## bare CoSi2(111) slab whose topmost trilayer is Si–Co–Si, surface Si atom (bonded to 3 Co and 2 Si, and to N of the adsorbate; level with the adsorbate-free surface's top heavy atom; one of 3 alike) beside intact adsorbed Ti(NMe2)4, θ = 0.91 nm⁻²
r2SCAN+rVV10 results
smallest bond length d(Si–Co): 2.27 Å
longest Si–Co bond: 2.29 Å
shortest Si–Si bond length: 2.59 Å
longest Si-Si bond distance: 2.61 Å
silicon–nitrogen bond distance to the adsorbate: 1.85 Å